First-principles data

According to r2SCAN-D4//ωB97X-D3(BJ), the gas-phase abstraction BCl3 + H → BCl2 + HCl has a ΔrH(298 K) of 55.7 kJ/mol.
At the optB88-vdW//PBE0-D3(BJ) level, the gas-phase reaction Al(CH3CH(CH2)CH3)2(N(CH3)2) → Al(CH3CH(CH2)CH3)2 + N(CH3)2 (remark: not checked against measurements) shows a ΔrH(298 K) of 376.5 kJ/mol.
According to r2SCAN-D4//PBE0-D3(BJ), the gas-phase reaction SeHI → Se + HI (remark: not checked against measurements; spin-orbit coupling is treated only roughly) has a ΔH_rxn at 298 K of 196.7 kJ/mol.
According to PBE0-D3(BJ)//ωB97X-D3(BJ), the gas-phase silylation Al(CH3CH(CH3)O)(CH3)2 + Si2H6 → Al(CH3CH(CH3)O)(SiH3)(CH3) + SiH3CH3 (remark: not checked against measurements) has a ΔrH(298 K) of -0.2 kJ/mol.
According to CCSD(T)//PBE0-D3(BJ), the gas-phase reaction CoBr2 + NH3 → CoBr(NH2) + HBr (remark: not checked against measurements; a large T1 diagnostic) has a ΔH_rxn at 298 K of 111.4 kJ/mol.
At the PBE0-D3(BJ)//ωB97X-D3(BJ) level, the gas-phase reaction Hf(CH3O)3Cp + SiH3NHSiH3 → Hf(N(SiH3)2)(CH3O)3 + CpH (second reactant: a molecular model of an imide bridge; surface modeled: silicon nitride) (remark: not checked against measurements) shows a ΔrH(298 K) of 48.4 kJ/mol.
At the r2SCAN-D4//PBE0-D3(BJ) level, the gas-phase reaction MoF5 + SiH4 → MoHF4 + SiH3F (remark: not checked against measurements) shows a ΔH_rxn at 298 K of -13.5 kJ/mol.
At the ωB97M(2)//PBE0-D3(BJ) level, the gas-phase reaction Ru(MeCp)(dmpd) + H2 → Ru(MeCp)H + Hdmpd (dmpd: 2,4-dimethylpentadienyl) (remark: not checked against measurements) shows a ΔH_rxn at 298 K of 307.8 kJ/mol.
At the r2SCAN-D4//PBE0-D3(BJ) level, the gas-phase reaction AlH(CH3)Br → AlH(CH3) + Br (remark: not checked against measurements) shows a ΔrH(298 K) of 432.4 kJ/mol.
According to ωB97M-V//ωB97X-D3(BJ), the gas-phase protolysis RhCl(CO)2 + HN(CH3)2 → Rh(N(CH3)2)(CO)2 + HCl (remark: this method missed its lab check on transition metals' reaction enthalpies) has a ΔrH(298 K) of 73.8 kJ/mol, a ΔrG(100 °C, 1 bar) of 85.0 kJ/mol, a ΔrG(200 °C, 1 bar) of 88.3 kJ/mol, a ΔrG(300 °C, 1 bar) of 91.4 kJ/mol and a ΔrG(400 °C, 1 bar) of 94.4 kJ/mol.
According to optB88-vdW//PBE0-D3(BJ), the gas-phase reaction Cl2 → 2 Cl (remark: not checked against measurements) has a ΔrH(298 K) of 254.9 kJ/mol.
According to ωB97M(2)//PBE0-D3(BJ), the gas-phase reaction Co(acac)(C2H4)2 + H2 → CoH(C2H4)2 + Hacac (acac: acetylacetonato) (remark: not checked against measurements; a ground state's spin is unsure) has a ΔH_rxn at 298 K of 161.9 kJ/mol.